- ordered Hf$_{0.75}$Zr$_{0.25}$O$_{2}$ (I$\bar{4}$2m): HSE06@PBE calculated bandgap energy 6.44 eV
- BaVAs$_{2}$O$_{8}$ (C2/m), under 10 GPa: HSE06 calculated bandgap energy 2.75 eV
- TlAlPAs (Cm), on the lattice of InAlPAs: evGW0@r2SCAN calculated bandgap energy 1.10 eV
- ordered Hf$_{0.8}$Zr$_{0.2}$Se$_{2}$, 2D form, biaxial in-plane strain ε = +1.5%: HISS+SOC calculated bandgap energy 1.68 eV
- SiN$_{2}$ (Pa$\bar{3}$), +2.4% biaxial strain parallel to (001), zero out-of-plane strain: SCAN+rVV10 calculated bandgap energy 5.38 eV
- GaAlPAs (P3m1): DD-PBE0 calculated bandgap energy 1.69 eV
- VF$_{4}$ (vanadium fluoride) (P2$_{1}$/c), AFM, alternating (001) planes: TPSSh calculated bandgap energy 2.72 eV
- Co-Ni-Sn compound CoNiSn (P$\bar{6}$2m): HSE06 calculated bandgap energy 0.00 eV
- Ta-Mn-Ni-Rh compound TaMnNiRh (I$\bar{4}$m2), +1.5% [001] uniaxial strain, lateral dimensions fixed: PBEsol+DMFT calculated bandgap energy 0.00 eV
- Pd-Cu-Al compound PdCu$_{2}$Al$_{3}$ (P4/mmm): HSE06 calculated bandgap energy 0.00 eV
- Cd3Be2Se4Te (Imm2): r2SCAN+D3(BJ)-ATM+SOC calculated bandgap energy 1.16 eV
- rhombohedral KNbO$_{3}$, shear strain of +1.5% between the [11$\bar{2}$0] and [1$\bar{1}$00] directions: HSE06 calculated bandgap energy 3.83 eV
- MgCdHg$_{4}$S$_{6}$ (magnesium cadmium mercury sulfide) (Cm), uniaxially strained by +0.8% along [100]: HSE06 calculated bandgap energy 1.37 eV
- Co-Ag-Ni compound Co$_{2}$Ag$_{3}$Ni$_{3}$ (Amm2): r2SCAN calculated bandgap energy 0.00 eV
- Ca$_{2}$ZrPt$_{7}$P$_{3}$ (calcium zirconium platinum phosphide) (I$\bar{4}$m2): HSEsol calculated bandgap energy 0.00 eV
- Hf-Re-Co compound Hf$_{2}$ReCo$_{3}$ (P6$_{3}$/mmc): PBEsol+DMFT calculated bandgap energy 0.00 eV